Calculated properties

Compound, Space group, Method, Result
Ta2WMo2, Fmm2, PET-MAD-S 1.6 (machine-learned potential), Hill-averaged shear modulus G_H 81.21 GPa; isotropic Young's modulus in the Voigt–Reuss–Hill (VRH) scheme 211.9 GPa; Poisson's ratio (Hill) 0.304; polycrystalline P-wave velocity 4.422 km/s; polycrystalline transverse sound velocity 2.345 km/s; Debye temperature from elastic wave velocities 305.9 K
Sr2GaSiN, P21/m, r²SCAN, Hill-averaged shear modulus G_H 37.39 GPa; isotropic Young's modulus in the Voigt–Reuss–Hill (VRH) scheme 91.36 GPa; Poisson's ratio (Hill) 0.222; polycrystalline P-wave velocity 5.040 km/s; polycrystalline transverse sound velocity 3.014 km/s; Debye temperature from elastic wave velocities 348.4 K
BaReF6, R-3m, SevenNet-0 (machine-learned potential), Hill-averaged shear modulus G_H 11.07 GPa; isotropic Young's modulus in the Voigt–Reuss–Hill (VRH) scheme 30.85 GPa; c11 59.33 GPa; c12 44.41 GPa; c13 36.81 GPa; c33 81.10 GPa
Hg4SSe3, Amm2, GGA-PBEsol, Hill-averaged shear modulus G_H 14.15 GPa; isotropic Young's modulus in the Voigt–Reuss–Hill (VRH) scheme 38.98 GPa; Poisson's ratio (Hill) 0.378; polycrystalline P-wave velocity 3.022 km/s; polycrystalline transverse sound velocity 1.339 km/s; Debye temperature from elastic wave velocities 147.8 K
SrPdO3, Cmcm, MACE-MPA-0 (machine-learned potential), Hill-averaged shear modulus G_H 55.12 GPa; isotropic Young's modulus in the Voigt–Reuss–Hill (VRH) scheme 142.2 GPa; highest zone-center phonon frequency of the computed cell 460.9 cm-1; Poisson's ratio (Hill) 0.290; polycrystalline P-wave velocity 5.434 km/s; polycrystalline transverse sound velocity 2.953 km/s
Hf3ZrO8, Pm, MACE-MPA-0 (machine-learned potential), Hill-averaged shear modulus G_H 82.92 GPa; isotropic Young's modulus in the Voigt–Reuss–Hill (VRH) scheme 221.1 GPa; highest zone-center phonon frequency of the computed cell 680.3 cm-1; HfO2–ZrO2 mixing energy (Pnma endmembers as reference) 0.826 meV/atom; Poisson's ratio (Hill) 0.333; polycrystalline P-wave velocity 5.695 km/s
BaSrMn2F12, R-3m, GGA-PBEsol, Hill-averaged shear modulus G_H 25.69 GPa; isotropic Young's modulus in the Voigt–Reuss–Hill (VRH) scheme 67.51 GPa; c11 89.29 GPa; c12 46.23 GPa; c13 35.84 GPa; c33 134.4 GPa
Al2PAs, R-3m, PET-OMAD-S (machine-learned potential), Hill-averaged shear modulus G_H 44.51 GPa; isotropic Young's modulus in the Voigt–Reuss–Hill (VRH) scheme 115.3 GPa; c11 147.8 GPa; c12 59.53 GPa; c13 71.49 GPa; c33 142.7 GPa
Zr2RhCo, Cmcm, MACE-MPA-0 (machine-learned potential), Hill-averaged shear modulus G_H 38.34 GPa; isotropic Young's modulus in the Voigt–Reuss–Hill (VRH) scheme 105.0 GPa; highest zone-center phonon frequency of the computed cell 198.3 cm-1; Poisson's ratio (Hill) 0.369; polycrystalline P-wave velocity 4.764 km/s; polycrystalline transverse sound velocity 2.170 km/s
TiRu4SiGe2, Pmmm, r²SCAN, Hill-averaged shear modulus G_H 95.58 GPa; isotropic Young's modulus in the Voigt–Reuss–Hill (VRH) scheme 254.0 GPa; TiRu4Si3–TiRu4Ge3 mixing energy (Pmmm endmembers as reference) 15.18 meV/atom; Poisson's ratio (Hill) 0.329; polycrystalline P-wave velocity 6.231 km/s; polycrystalline transverse sound velocity 3.147 km/s
CoPSe, P21/c, PET-OMat-S (machine-learned potential), Hill-averaged shear modulus G_H 94.06 GPa; isotropic Young's modulus in the Voigt–Reuss–Hill (VRH) scheme 228.8 GPa; Poisson's ratio (Hill) 0.216; polycrystalline P-wave velocity 6.470 km/s; polycrystalline transverse sound velocity 3.893 km/s; Debye temperature from elastic wave velocities 519.0 K
Cs2ZrCl4Br2, C2/m, GGA-PBEsol, Hill-averaged shear modulus G_H 5.43 GPa; isotropic Young's modulus in the Voigt–Reuss–Hill (VRH) scheme 14.15 GPa; Poisson's ratio (Hill) 0.303; polycrystalline P-wave velocity 2.244 km/s; polycrystalline transverse sound velocity 1.192 km/s